Task: estimate the r2SCAN result for cubic NbFe2Si (Fm-3m).
Answer: total magnetic moment per atom 0.2 Bohr magnetons per atom

Q: What does r2SCAN give for orthorhombic GaGdO3 (Cmcm)?
A: The total magnetic moment per atom is 1.4 Bohr magnetons per atom.

Q: What does r2SCAN give for Cr8Co (I4/mmm) (+1.2% uniaxial strain along [100])?
A: The total magnetic moment per atom is 0.4 Bohr magnetons per atom.

Task: estimate the rVV10 result for monoclinic FeOCl (P2/c).
Answer: total magnetic moment per atom 0.0 Bohr magnetons per atom

Q: What does optPBE-vdW give for orthorhombic Mo3MnIr4 (Cmmm)?
A: The total magnetic moment per atom is 0.2 Bohr magnetons per atom.

Q: What does BEEF-vdW give for NbTiCo10 (R-3) (remark: doubtful)?
A: The total magnetic moment per atom is 1.0 Bohr magnetons per atom.

Task: estimate the SCAN+rVV10 result for monoclinic Mn3FeSn2F12 (C2).
Answer: total magnetic moment per atom 1.1 Bohr magnetons per atom

Q: What does HSE06 give for monoclinic MnGe2 (C2/m)?
A: The total magnetic moment per atom is 0.3 Bohr magnetons per atom.